Computed values

crystal  system  method  remark  dopant-induced potential step at the SiO<sub>2</sub>/Si interface (positive when SiO<sub>2</sub> bands rise relative to Si) [eV]
B_Si at the graded SiO<sub>2</sub>/Si(111) interface  1.95 x 10^14 cm^-2  HSE06  a nearly equal site gives another shift; includes band bending; an idealized interface; this method failed its lab check  0.46
Na as an interstitial at the interface of SiO2 on Si(110), abrupt model  1.59×10¹⁴ per cm²  r2SCAN  includes band bending; a lone dopant may differ; an idealized interface; this method failed its lab check  -2.26
interstitially incorporated K at the SiO<sub>2</sub>/Si(110) boundary, abrupt interface structure  1.59 x 10^14 cm^-2  HSE06  another sort of site lies lower; a nearly equal site gives another shift; includes band bending; a lone dopant may differ; an idealized interface; this method failed its lab check  -2.63
As_Si at the graded SiO<sub>2</sub>/Si(110) interface  1.59 x 10^14 cm^-2  HSE06  another sort of site lies lower; a nearly equal site gives another shift; includes band bending; an idealized interface; this method failed its lab check  -0.51